First-principles data

r2SCAN-D4//ωB97X-D3(BJ) predicts that electron-impact ion-pair formation from gas-phase AsH(SiH3) producing AsH⁻ and SiH3⁺ (remark: not checked against measurements) has a thermodynamic threshold (T = 0 K) of 9.81 eV.